VFeRuGe (F-43m) | r²SCAN | volume: 12.9 Å³/atom
Cs2SrFeI5F (Cm) | r2SCAN+U | volume: 39.7 Å³/atom
rhombohedral MgScHfTiO6(10-14) surface (R3, no. 146) | r²SCAN | surface energy: 1.31 J/m2
monoclinic LiCo2O4 (C2/c, no. 15), double counting: following, bands: pbesol, kelvin: 600 | PBEsol+DMFT at 600 K, paramagnetic | paramagnet's largest lasting local moment along one axis by DMFT: 1.03 μB | largest instantaneous local moment along one axis by DMFT: 1.54 μB
tetragonal RaAu2S2 (I4_1/amd, no. 141), light: 405, lifetime: 1, gap: HSE06, bands: semilocal | AMSET (on r2SCAN's bands) | mobility of electrons in the cell: 13.8 cm²/(V s) | mobility of holes in the cell: 4.8 cm²/(V s)
W2MoSi3 (P4/nmm) | r²SCAN | energy of formation: -0.28 eV/atom
AlMoO4 (Cmmm) | r²SCAN | bulk modulus: 245 GPa
hexagonal Sc2VFe3 (P6_3/mmc, no. 194), double counting: fixed, bands: pbesol, kelvin: 600 | PBEsol+DMFT at 600 K with a fixed double counting, paramagnetic | paramagnet's gap by DMFT: 0.0 eV | mass enhancement by DMFT: 1.89 | electronic heat capacity coefficient γ by DMFT, per formula unit: 55.1 mJ/(mol K²) | paramagnet's largest lasting local moment along one axis by DMFT: 0.78 μB | largest instantaneous local moment along one axis by DMFT: 1.99 μB